amorphous InGaZnO4 of low density (4.75 g/cm³), O atom (bonded to 1 In and 2 Ga; 3.52 Å from the defect) at interstitial H (charge +1; as a hydroxyl; nearest metals Zn at 2.4 Å, Zn at 2.4 Å, Ga at 2.7 Å, In at 2.9 Å and Zn at 3.4 Å) | r²SCAN (remark: not checked against measurements; a learned potential made the glass; without the cell's charged background, about 0.2 eV higher per unit of positive charge; with the core hole its sign may differ) | initial-state O 1s core-level binding energy shift relative to the O average in the defect-free film 0.05 eV | initial-state chemical shift of the O 1s XPS binding energy from the same atom's defect-free value 0.16 eV